Calculated properties

| crystal | symmetry | case | theory | remark | ⁹¹Zr nuclear quadrupole coupling constant (NQCC) [MHz] | N↑ − N↓ in the atom's Voronoi cell [electrons] |
|---|---|---|---|---|---|---|
| monoclinic ZrO2 | P21/c | Ca on Zr's site next to interstitial H, charge 0, spin 1/2, about C1 symmetry, nucleus: Zr with 7 O at 2.05 to 2.32 Å, 2.14 Å from the atom with the most spin | DD-PBE0 on HSE06 geometries | this charge is never the stable one | 24.5 | -0.007 |